Calculated properties

| compound | space group | system | method | remark | result | experimental value |
|---|---|---|---|---|---|---|
| 3R-molybdenum(IV) selenide | - | - | PBE+D3(BJ) | - | average volume per atom 20 Å^3/atom | - |
| CoPd | Pmmn, no. 59 | - | PBEsol | - | average DOS within approximately ±0.2 eV of the Fermi level 1.109 states/eV per atom; average v_F 2.915 10⁵ m/s; spin polarisation near the Fermi level -76.07 %; largest single-site spin moment (m_max) 1.839 μB | CoPd (phase not stated): ordered moment = 1.97 μB (for Co, neutron diffraction) |
| RuGe | Pm-3m, no. 221 | (110) slab, film thickness 10.6 Å | PBEsol | - | E_vac − E_F 4.9 eV | - |
| In₂GaAl₃N₆ | P3m1, no. 156 | substitutional phosphorus impurity at the nitrogen site (site 4 of 6), 1 out of 18 | r²SCAN+D3(BJ)-ATM | - | calculated largest gap near E_F 1.532 eV; calculated E_LUMO − E_HOMO 1.532 eV | - |
| ordered In₀.₅Ga₀.₅As | C2, no. 5 | (100) slab, film thickness 21.1 Å | PBE | - | average nearest-neighbour interatomic distance 2.537 Å; vertical distance between the film's topmost and bottommost nuclei 19.70 Å; minimum interatomic distance 2.468 Å | - |
| ZrGa₂ | Cmmm, no. 65 | (010) slab, film thickness 19.5 Å | LDA | - | average DOS within approximately ±0.2 eV of the Fermi level 0.368 states/eV per atom | - |
| ordered Sn₀.₅Si₀.₅O₂ | Cmmm, no. 65 | (010) slab, film thickness 6.5 Å | PBE | - | γ_surf 0.9 J/m² | - |
| Li₂SbAsO₆ | R3, no. 146 | - | PBEsol | - | m_e* 0.46 m_e | - |
| MnCoCuAl | P4mm | - | PBE | not the ground state | average volume per atom 13 Å^3/atom | - |
| Hf₂Zr₂Si₃GeO₁₆ | P-4m2, no. 115 | - | PBEsol | - | average volume per atom 11 Å^3/atom | - |
| MnP-type platinum monosilicide | - | substitutional indium impurity at the silicon site, doped with 12.5% indium | PBEsol | - | average DOS within approximately ±0.4 eV of the Fermi level 0.223 states/eV per atom | - |
| NbSSe | R3m | - | vdW-DF-cx | doubtful: it includes the strain energy of another functional's geometry | E_f -1.1 eV per atom | - |
| SnBiSbTe₄ | R3m, no. 160 | - | PET-OMat-S (machine-learned potential) | doubtful: it includes the strain energy of another functional's geometry | E_f -0.2 eV per atom | - |
| CrZn₃As₂Cl₂ | Cmm2, no. 35 | - | PBEsol | - | lattice parameter a 8.017 Å; cell length b 8.839 Å; lattice constant c 4.430 Å | - |
| wurtzite GaN | P63mc | (10-10) surface, 8.4 Å film | PBE | - | average nearest-neighbour interatomic distance 1.893 Å; vertical distance between the film's topmost and bottommost nuclei 6.479 Å; minimum interatomic distance 1.830 Å | - |
| LiSiNO | Pca21 | (100) surface, 7.8 Å film | WC | doubtful: it includes the strain energy of another functional's geometry | γ_surf 1.8 J/m² | - |
| CoNiSi2 | P21 | (100) surface, 4.4 Å film | PBEsol | - | average DOS within approximately ±0.2 eV of the Fermi level 0.577 states/eV per atom | - |
| Fe3AlH | Pm-3m | neutral Fe vacancy, 40-atom cell, from the pure elements | MACE-MPA-0 (machine-learned potential) | - | formation energy E_f 1.1 eV | - |
| ScMn₂AlC | P4/mmm, no. 123 | - | PBEsol | - | average volume per atom 13 Å^3/atom | - |
| ordered MgS₀.₂₅Se₀.₇₅ | P-6m2, no. 187 | (11-20) slab, film thickness 4.5 Å | r2SCAN | - | VBM depth below vacuum 6.1 eV | - |
| CaTaFe4 | F-43m | neutral Fe-on-Ta antisite, 24-atom cell | PBEsol | - | average DOS within approximately ±0.4 eV of the Fermi level 0.855 states/eV per atom; spin polarisation near the Fermi level 0.12 %; net spin magnetic moment per cell 26.99 μB; largest single-site spin moment (m_max) 2.790 μB | - |
| AlBNP | P3m1, no. 156 | neutral missing nitrogen atom, -1% biaxial epitaxial strain on (0001) (ordered-phase indexing), 36-atom simulation cell, elemental phases as reference | PBE | - | formation energy E_f 4.5 eV | - |
| Ba₂PtH₆ | Cmce, no. 64 | (110) slab, film thickness 8.2 Å | PBEsol | - | electron affinity 1.8 eV | - |
| Sc₂GaAl₂N₅ | Imm2, no. 44 | - | PET-OMat-S (machine-learned potential) | - | B_0 158 GPa | - |